Simulation summary

Compound, Case, Theory, Remark, Minimum O(molecule)–Cu(surface) distance [angstrom], Height of the precursor Ru atom above the topmost heavy atom of the undisturbed layer [angstrom], Bader charge of the adsorbate [e]
bare Cu(111) slab, "RuO4 adsorbed on a full inhibitor layer of acetic acid (bound by AcOH → C2H3O2* + ½ H2; 6.7 per nm²), less one molecule per cell,, cell footprint 1.48 nm²", r²SCAN+rVV10, "the inhibitors move aside, over an unknown barrier", 1.93, -1.1, -1.31